DFT results

rhombohedral Mg3TeO6 (magnesium orthotellurate) (R-3, No. 148)
functional: the study of doping limits (r2SCAN, against HSE06's band edges)
n-type doping limit below the CBM: 0.549 eV
p-type doping limit above the VBM: 1.10 eV

β-NaFeO2-type LGSe
functional: the study of doping limits (r2SCAN+rVV10, against HSE06's band edges)
n-type doping limit below the CBM: 0.62 eV
p-type doping limit above the VBM: 0.39 eV

Zn5In2Te8 (I-4m2)
functional: the study of doping limits (r2SCAN, against HSE06's band edges)
n-type doping limit below the CBM: 0.20 eV
p-type doping limit above the VBM: 0.47 eV

orthorhombic YInN2 (Pna21, No. 33)
functional: the study of doping limits (r2SCAN, against HSE06's band edges)
n-type doping limit below the CBM: -1.02 eV
p-type doping limit above the VBM: 0.68 eV

tetragonal Al2GeSe (I-42d, No. 122)
functional: the study of doping limits (r2SCAN, against HSE06's band edges)
n-type doping limit below the CBM: 0.29 eV
p-type doping limit above the VBM: 0.37 eV
max(n-type doping limit below CBM, p-type doping limit above VBM): 0.37 eV

orthorhombic KTb2CuS4 (Cmcm, No. 63)
functional: the study of doping limits (r2SCAN, against HSE06's band edges)
n-type doping limit below the CBM: 0.09 eV
p-type doping limit above the VBM: -0.22 eV

orthorhombic Ag3PSe4 (Pmn21, No. 31)
functional: the study of doping limits (r2SCAN, against HSE06's band edges)
n-type doping limit below the CBM: 0.715 eV
p-type doping limit above the VBM: -0.04 eV

monoclinic La2N2S (C2/c, No. 15)
functional: the study of doping limits (r2SCAN+rVV10, against HSE06's band edges)
n-type doping limit below the CBM: 0.09 eV
p-type doping limit above the VBM: 0.05 eV

monoclinic K2TiS3 (C2/c, No. 15)
functional: the study of doping limits (r2SCAN, against HSE06's band edges)
n-type doping limit below the CBM: -0.23 eV

orthorhombic calcium stannate
functional: the study of doping limits (r2SCAN, against HSE06's band edges)
n-type doping limit below the CBM: -0.32 eV
p-type doping limit above the VBM: 1.48 eV

tetragonal Zn5SeS4 (I-4m2, No. 119)
functional: the study of doping limits (r2SCAN, against HSE06's band edges)
n-type doping limit below the CBM: 0.109 eV
p-type doping limit above the VBM: -0.33 eV

orthorhombic Sr3AlAs3 (Cmce, No. 64)
functional: the study of doping limits (r2SCAN+rVV10, against HSE06's band edges)
n-type doping limit below the CBM: -0.041 eV
p-type doping limit above the VBM: 0.00 eV

skippenite (Bi2TeSe2) (R-3m)
functional: the study of doping limits (r2SCAN+rVV10, against HSE06's band edges)
n-type doping limit below the CBM: 0.06 eV
p-type doping limit above the VBM: 0.13 eV

monoclinic Ga3AsS3 (Cm, No. 8)
functional: the study of doping limits (r2SCAN+rVV10, against HSE06's band edges)
n-type doping limit below the CBM: 0.419 eV
p-type doping limit above the VBM: 0.30 eV

triclinic Hg2CdO2(SeO4) (P-1, No. 2)
functional: the study of doping limits (r2SCAN+rVV10, against HSE06's band edges)
n-type doping limit below the CBM: -0.29 eV
p-type doping limit above the VBM: 0.98 eV
lesser of the p-type doping limit above EV and the n-type doping limit below EC: -0.29 eV

rhombohedral CaSb2Te4 (R-3m, No. 166)
functional: the study of doping limits (r2SCAN+rVV10, against HSE06's band edges)
n-type doping limit below the CBM: 0.69 eV
p-type doping limit above the VBM: 0.36 eV